{"formula": "reaction intermediate of WBr5 + BCl3 → WBr4Cl + BBrCl2 (ligand exchange, gas phase)", "case": "doublet, old and new bonds both present", "xc": "ωB97X-D3(BJ)", "B-Br distance (bond that the reaction forms) [Å]": 2.13, "B-Br Mayer bond order (bond that the reaction forms)": 0.78}
{"formula": "the transition state of the gas-phase ligand exchange SiBr4 + BCl3 → SiBr3Cl + BBrCl2", "case": "singlet path", "xc": "ωB97X-D3(BJ)", "B-Br distance (forming bond) [Å]": 2.09, "B-Br Mayer bond order (forming bond)": 0.85}